Computed values

compound & system & theory & remark & orientationally averaged static dielectric constant, clamped cell & static relative permittivity ε_r along the film normal at constant strain & mean high-frequency relative permittivity & static relative permittivity ε_r along the long axis a at constant strain & static relative permittivity ε_r along the b axis at constant strain & clamped static relative permittivity along the polar axis c \\
\hline
polar orthorhombic (Pca21) ZrO2 & (111) film at -3% biaxial strain & LDA & not checked against measurements & 23.4 & 24.8 & 5.52 & 19.8 & 24.4 & 26.0 \\